Calculated properties

Sn substituting for Ga in YPdGa2 (space group Cmcm) (1 in 16) was studied in optPBE-vdW (remark: doubtful: it includes the strain energy of another functional's geometry), where its substitution energy equals 0.23 eV.